Within scalar-relativistic r²SCAN, a pair of neutral C and Ta atoms in vacuum (lowest electronic state found, classical scattering by the repulsive part of the potential, Ta striking C at rest, by laboratory energy) (remark: not checked against measurements) is found to have a Sn at 1607 eV of 480 eV Å², a Sn at 4820 eV of 878 eV Å², a Sn at 16065 eV of 1460 eV Å² and a Sn at 48196 eV of 2060 eV Å².
a pair of neutral Br and Ta atoms in vacuum (lowest electronic state found, classical scattering by the repulsive part of the potential, Br striking Ta at rest, by laboratory energy) was studied in scalar-relativistic r²SCAN (remark: not checked against measurements), where its Sn at 144 eV equals 300 eV Å², its Sn at 432 eV equals 574 eV Å², its Sn at 1442 eV equals 1070 eV Å² and its Sn at 4325 eV equals 1790 eV Å².
Within scalar-relativistic r²SCAN, a pair of neutral O and W atoms in vacuum (lowest electronic state found, classical scattering by the repulsive part of the potential, W striking O at rest, by laboratory energy) (remark: not checked against measurements) is found to have a Sn at 1249 eV of 500 eV Å², a Sn at 3747 eV of 951 eV Å², a Sn at 12491 eV of 1680 eV Å² and a Sn at 37472 eV of 2460 eV Å².
Within scalar-relativistic r²SCAN, a pair of neutral Si and Fe atoms in vacuum (lowest electronic state found, classical scattering by the repulsive part of the potential, Si striking Fe at rest, by laboratory energy) (remark: not checked against measurements) is found to have a Sn at 150 eV of 192 eV Å², a Sn at 451 eV of 350 eV Å², a Sn at 1503 eV of 562 eV Å² and a Sn at 4509 eV of 770 eV Å².
Within scalar-relativistic r²SCAN, a pair of neutral He and Pb atoms in vacuum (lowest electronic state found, classical scattering by the repulsive part of the potential, Pb striking He at rest, by laboratory energy) (remark: not checked against measurements) is found to have a Sn at 5277 eV of 388 eV Å², a Sn at 15830 eV of 593 eV Å², a Sn at 52766 eV of 842 eV Å² and a Sn at 158299 eV of 1000 eV Å².
Within scalar-relativistic r²SCAN, a pair of neutral Fe and Ru atoms in vacuum (lowest electronic state found, classical scattering by the repulsive part of the potential, Ru striking Fe at rest, by laboratory energy) (remark: not checked against measurements) is found to have a Sn at 281 eV of 464 eV Å², a Sn at 843 eV of 910 eV Å², a Sn at 2810 eV of 1750 eV Å² and a Sn at 8429 eV of 2820 eV Å².
a pair of neutral Zr and Os atoms in vacuum (lowest electronic state found, classical scattering by the repulsive part of the potential, Zr striking Os at rest, by laboratory energy) was studied in scalar-relativistic r²SCAN (remark: not checked against measurements), where its Sn at 148 eV equals 305 eV Å², its Sn at 444 eV equals 627 eV Å², its Sn at 1480 eV equals 1240 eV Å² and its Sn at 4439 eV equals 2080 eV Å².
a pair of neutral Ge and Bi atoms in vacuum (lowest electronic state found, classical scattering by the repulsive part of the potential, Ge striking Bi at rest, by laboratory energy) was studied in scalar-relativistic r²SCAN (remark: not checked against measurements), where its Sn at 135 eV equals 257 eV Å², its Sn at 404 eV equals 502 eV Å², its Sn at 1348 eV equals 960 eV Å² and its Sn at 4043 eV equals 1580 eV Å².
Within scalar-relativistic r²SCAN, a pair of neutral S and Fe atoms in vacuum (lowest electronic state found, classical scattering by the repulsive part of the potential, S striking Fe at rest, by laboratory energy) (remark: not checked against measurements) is found to have a Sn at 157 eV of 211 eV Å², a Sn at 472 eV of 388 eV Å², a Sn at 1574 eV of 657 eV Å² and a Sn at 4722 eV of 918 eV Å².
Within scalar-relativistic r²SCAN, a pair of neutral Co and Cs atoms in vacuum (lowest electronic state found, classical scattering by the repulsive part of the potential, Co striking Cs at rest, by laboratory energy) (remark: not checked against measurements) is found to have a Sn at 144 eV of 260 eV Å², a Sn at 433 eV of 505 eV Å², a Sn at 1443 eV of 946 eV Å² and a Sn at 4330 eV of 1500 eV Å².
a pair of neutral C and F atoms in vacuum (lowest electronic state found, classical scattering by the repulsive part of the potential, C striking F at rest, by laboratory energy) was studied in scalar-relativistic r²SCAN (remark: not checked against measurements), where its Sn at 163 eV equals 90.8 eV Å², its Sn at 490 eV equals 153 eV Å², its Sn at 1632 eV equals 200 eV Å² and its Sn at 4897 eV equals 198 eV Å².
Within scalar-relativistic r²SCAN, a pair of neutral Ag and I atoms in vacuum (lowest electronic state found, classical scattering by the repulsive part of the potential, Ag striking I at rest, by laboratory energy) (remark: not checked against measurements) is found to have a Sn at 185 eV of 494 eV Å², a Sn at 555 eV of 983 eV Å², a Sn at 1850 eV of 1870 eV Å² and a Sn at 5550 eV of 3030 eV Å².
Within scalar-relativistic r²SCAN, a pair of neutral Ne and Pb atoms in vacuum (lowest electronic state found, classical scattering by the repulsive part of the potential, Ne striking Pb at rest, by laboratory energy) (remark: not checked against measurements) is found to have a Sn at 110 eV of 67.2 eV Å², a Sn at 329 eV of 122 eV Å², a Sn at 1097 eV of 206 eV Å² and a Sn at 3292 eV of 305 eV Å².
a pair of neutral H and Ni atoms in vacuum (lowest electronic state found, classical scattering by the repulsive part of the potential, H striking Ni at rest, by laboratory energy) was studied in scalar-relativistic r²SCAN (remark: not checked against measurements), where its Sn at 102 eV equals 2.42 eV Å², its Sn at 305 eV equals 3.46 eV Å², its Sn at 1017 eV equals 4.17 eV Å² and its Sn at 3052 eV equals 3.73 eV Å².
a pair of neutral Ca and Nb atoms in vacuum (lowest electronic state found, classical scattering by the repulsive part of the potential, Nb striking Ca at rest, by laboratory energy) was studied in scalar-relativistic r²SCAN (remark: not checked against measurements), where its Sn at 332 eV equals 567 eV Å², its Sn at 995 eV equals 1040 eV Å², its Sn at 3318 eV equals 1810 eV Å² and its Sn at 9954 eV equals 2640 eV Å².
Within scalar-relativistic r²SCAN, an isolated pair of neutral Ni atoms (lowest electronic state found, classical scattering by the repulsive part of the potential, Ni striking Ni at rest, by laboratory energy) (remark: not checked against measurements) is found to have a Sn at 200 eV of 323 eV Å², a Sn at 600 eV of 610 eV Å², a Sn at 2000 eV of 1080 eV Å² and a Sn at 6000 eV of 1720 eV Å².
a pair of neutral Ar and Ni atoms in vacuum (lowest electronic state found, classical scattering by the repulsive part of the potential, Ar striking Ni at rest, by laboratory energy) was studied in scalar-relativistic r²SCAN (remark: not checked against measurements), where its Sn at 168 eV equals 243 eV Å², its Sn at 504 eV equals 438 eV Å², its Sn at 1681 eV equals 785 eV Å² and its Sn at 5042 eV equals 1130 eV Å².
an isolated pair of neutral Nb and Sb atoms (lowest electronic state found, classical scattering by the repulsive part of the potential, Sb striking Nb at rest, by laboratory energy) was studied in scalar-relativistic r²SCAN (remark: not checked against measurements), where its Sn at 231 eV equals 621 eV Å², its Sn at 693 eV equals 1160 eV Å², its Sn at 2311 eV equals 2130 eV Å² and its Sn at 6932 eV equals 3460 eV Å².
Within scalar-relativistic r²SCAN, a pair of neutral S and Ga atoms in vacuum (lowest electronic state found, classical scattering by the repulsive part of the potential, S striking Ga at rest, by laboratory energy) (remark: not checked against measurements) is found to have a Sn at 146 eV of 202 eV Å², a Sn at 438 eV of 355 eV Å², a Sn at 1460 eV of 618 eV Å² and a Sn at 4379 eV of 876 eV Å².
a pair of neutral Mn and W atoms in vacuum (lowest electronic state found, classical scattering by the repulsive part of the potential, Mn striking W at rest, by laboratory energy) was studied in scalar-relativistic r²SCAN (remark: not checked against measurements), where its Sn at 130 eV equals 175 eV Å², its Sn at 390 eV equals 353 eV Å², its Sn at 1299 eV equals 698 eV Å² and its Sn at 3897 eV equals 1160 eV Å².
Within scalar-relativistic r²SCAN, a pair of neutral Mo and Te atoms in vacuum (lowest electronic state found, classical scattering by the repulsive part of the potential, Te striking Mo at rest, by laboratory energy) (remark: not checked against measurements) is found to have a Sn at 233 eV of 636 eV Å², a Sn at 699 eV of 1200 eV Å², a Sn at 2330 eV of 2180 eV Å² and a Sn at 6990 eV of 3550 eV Å².
a pair of neutral I and Re atoms in vacuum (lowest electronic state found, classical scattering by the repulsive part of the potential, I striking Re at rest, by laboratory energy) was studied in scalar-relativistic r²SCAN (remark: not checked against measurements), where its Sn at 168 eV equals 473 eV Å², its Sn at 504 eV equals 920 eV Å², its Sn at 1682 eV equals 1750 eV Å² and its Sn at 5045 eV equals 2950 eV Å².
Within scalar-relativistic r²SCAN, a pair of neutral N and Sn atoms in vacuum (lowest electronic state found, classical scattering by the repulsive part of the potential, Sn striking N at rest, by laboratory energy) (remark: not checked against measurements) is found to have a Sn at 948 eV of 524 eV Å², a Sn at 2843 eV of 907 eV Å², a Sn at 9475 eV of 1480 eV Å² and a Sn at 28425 eV of 1980 eV Å².
an isolated pair of neutral S and Ca atoms (lowest electronic state found, classical scattering by the repulsive part of the potential, Ca striking S at rest, by laboratory energy) was studied in scalar-relativistic r²SCAN (remark: not checked against measurements), where its Sn at 225 eV equals 375 eV Å², its Sn at 675 eV equals 654 eV Å², its Sn at 2250 eV equals 961 eV Å² and its Sn at 6750 eV equals 1250 eV Å².
a pair of neutral Mo and Hf atoms in vacuum (lowest electronic state found, classical scattering by the repulsive part of the potential, Mo striking Hf at rest, by laboratory energy) was studied in scalar-relativistic r²SCAN (remark: not checked against measurements), where its Sn at 154 eV equals 324 eV Å², its Sn at 461 eV equals 658 eV Å², its Sn at 1538 eV equals 1300 eV Å² and its Sn at 4613 eV equals 2200 eV Å².
a pair of neutral P and Pt atoms in vacuum (lowest electronic state found, classical scattering by the repulsive part of the potential, Pt striking P at rest, by laboratory energy) was studied in scalar-relativistic r²SCAN (remark: not checked against measurements), where its Sn at 730 eV equals 678 eV Å², its Sn at 2190 eV equals 1310 eV Å², its Sn at 7298 eV equals 2330 eV Å² and its Sn at 21895 eV equals 3570 eV Å².
Within scalar-relativistic r²SCAN, a pair of neutral S and Cs atoms in vacuum (lowest electronic state found, classical scattering by the repulsive part of the potential, S striking Cs at rest, by laboratory energy) (remark: not checked against measurements) is found to have a Sn at 124 eV of 187 eV Å², a Sn at 372 eV of 330 eV Å², a Sn at 1241 eV of 536 eV Å² and a Sn at 3724 eV of 766 eV Å².
Within scalar-relativistic r²SCAN, a pair of neutral Br and Y atoms in vacuum (lowest electronic state found, classical scattering by the repulsive part of the potential, Br striking Y at rest, by laboratory energy) (remark: not checked against measurements) is found to have a Sn at 190 eV of 465 eV Å², a Sn at 570 eV of 839 eV Å², a Sn at 1899 eV of 1440 eV Å² and a Sn at 5696 eV of 2290 eV Å².
an isolated pair of neutral F and La atoms (lowest electronic state found, classical scattering by the repulsive part of the potential, F striking La at rest, by laboratory energy) was studied in scalar-relativistic r²SCAN (remark: not checked against measurements), where its Sn at 114 eV equals 74.8 eV Å², its Sn at 341 eV equals 143 eV Å² and its Sn at 1137 eV equals 239 eV Å².
Within scalar-relativistic r²SCAN, an isolated pair of neutral Ti and Cs atoms (lowest electronic state found, classical scattering by the repulsive part of the potential, Ti striking Cs at rest, by laboratory energy) (remark: not checked against measurements) is found to have a Sn at 136 eV of 259 eV Å², a Sn at 408 eV of 468 eV Å², a Sn at 1360 eV of 792 eV Å² and a Sn at 4080 eV of 1210 eV Å².
a pair of neutral Co and Sr atoms in vacuum (lowest electronic state found, classical scattering by the repulsive part of the potential, Co striking Sr at rest, by laboratory energy) was studied in scalar-relativistic r²SCAN (remark: not checked against measurements), where its Sn at 167 eV equals 291 eV Å², its Sn at 502 eV equals 565 eV Å², its Sn at 1673 eV equals 1080 eV Å² and its Sn at 5018 eV equals 1660 eV Å².
a pair of neutral In and Pt atoms in vacuum (lowest electronic state found, classical scattering by the repulsive part of the potential, In striking Pt at rest, by laboratory energy) was studied in scalar-relativistic r²SCAN (remark: not checked against measurements), where its Sn at 159 eV equals 416 eV Å², its Sn at 477 eV equals 824 eV Å², its Sn at 1589 eV equals 1580 eV Å² and its Sn at 4766 eV equals 2680 eV Å².